Calculated properties

When diamond(100)-(2×1):H (one H on each dimer atom) with 4.0 HCl/nm² adsorbed (1.01 nm² supercell) is calculated with RPBE//r2SCAN+rVV10 (remark: a rebuilt layer, which a real surface needn't reach; r2SCAN+rVV10 missed its lab check on level shifts), the vacuum level offset between the modified and unmodified surfaces (modified minus unmodified), referenced to the bulk-like region of the slab is 0.73 eV.

We ran rev-vdW-DF2//r2SCAN+rVV10 on hydroxylated monoclinic ZrO2(001) with 7.5 μ-OH per nm², after adsorbing 1.9 HCl/nm² (1.07 nm² supercell) and found that its vacuum level offset between the modified and unmodified surfaces (modified minus unmodified), referenced to the bulk-like region of the slab is 0.51 eV.

We ran HSE06//r2SCAN+rVV10 on initially bare AlN(10-10), after adsorbing 8.6 Cl per nm² (0.93 nm² cell) (remark: a rebuilt layer, which a real surface needn't reach) and found that its vacuum level offset between the modified and unmodified surfaces (modified minus unmodified), referenced to the bulk-like region of the slab is 1.87 eV.

We ran r2SCAN+rVV10 on GaN(0001), with NH2 on three in four of the top Ga atoms and NH3 on the rest, after adsorbing 3.8 HF per nm² (1.05 nm² cell) (remark: the polar slab has an unscreened field) and found that its vacuum level offset between the modified and unmodified surfaces (modified minus unmodified), referenced to the bulk-like region of the slab is 0.24 eV.